1. silver cyanate (AgOCN) [No. 11], positive charge carriers (holes): HSE06 + spin-orbit coupling thermoelectric power at 600 K and a carrier density of 1e+18 cm⁻³ 723 μV K⁻¹, thermoelectric power at 600 K and a carrier density of 1e+19 cm⁻³ 525 μV K⁻¹, thermoelectric power at 600 K and a carrier density of 1e+20 cm⁻³ 328 μV K⁻¹, thermoelectric power at 600 K and a carrier density of 1e+21 cm⁻³ 143 μV K⁻¹
2. La2MoO6 [I41/acd]: r2SCAN meta-GGA linear strain along a (%) per 1% increase in volume 0.39, per cent change in c-axis length for a unit-cell volume change of 1 per cent 0.23
3. VNiMg14O16 [No. 123]: r²SCAN+U O c-axis RMS displacement at 298 K 0.063 Å, u_rms,⊥c(O, 298 K) 0.063 Å
4. InSe2O5F [No. 20], temp. 300 K: r2SCAN meta-GGA lattice thermal conductivity 1.5 W/m·K, isotopically pure κph 1.5 W/m·K, lattice thermal conductivity κL for 100 nm grains 1.2 W/m·K, lattice contribution to the thermal diffusivity 0.68 mm²/s, volumetric heat capacity at constant volume 2.18 MJ/(m³ K), heat-capacity-weighted mean anharmonic linewidth relative to frequency (%) 4.0
5. CrGeSe3 [No. 148]: r²SCAN+rVV10 and HSE06 electronic dielectric constant 8.86, ionic part of the relative permittivity 1.90, optical index n 2.98, birefringence Δn 0.798, optical reflectivity at photon energies below Eg 0.247, high-frequency polarizability α∞ 19.4 Å³ per formula unit
6. Ca3Bi2 [P-3m1]: r²SCAN+rVV10 1D u_rms(Ca) at 0 K 0.058 Å, 1D u_rms(Bi) at 0 K 0.039 Å
7. GeTe2O6 [No. 14], temp. 300 K: r2SCAN meta-GGA lattice thermal conductivity κL in the a direction 11 W/m·K, lattice thermal conductivity along the b axis 4.6 W/m·K, lattice thermal conductivity along [001] 7.3 W/m·K
8. Sr2SnS4 [Ama2]: r²SCAN+rVV10 highest lattice vibrational frequency 381 cm⁻¹, highest Γ-point LO phonon wavenumber 381 cm⁻¹, average phonon frequency ⟨ω⟩ 177 cm⁻¹, Debye temperature θD from the average phonon frequency 340 K, largest gap in the vibrational density of states (VDOS) 28 cm⁻¹, vibrational energy at 0 K 33.0 meV per atom
9. Zn2MnPd2O8 [C2/m]: r2SCAN meta-GGA average volume per atom 11 Å³ per atom
10. ScYBa2S5 [No. 36], temp. 600 K: r²SCAN+rVV10 frequency below which phonons contribute 50% of κL 41 cm⁻¹, frequency below which phonons contribute 90% of κL 199 cm⁻¹
11. Sn3Ag4Se8 [No. 166]: r²SCAN+rVV10 1D u_rms(Ag) at 0 K 0.051 Å, 1D u_rms(Sn) at 0 K 0.041 Å, 1D u_rms(Se) at 0 K 0.046 Å
12. TiZrBa2O6 [No. 225]: r2SCAN meta-GGA centre of the most intense infrared absorption band 121 cm⁻¹, intensity of the strongest IR band 14052 km/mol, combined IR intensity of all vibrational modes 17142 km/mol, highest polar longitudinal optical phonon frequency 681 cm⁻¹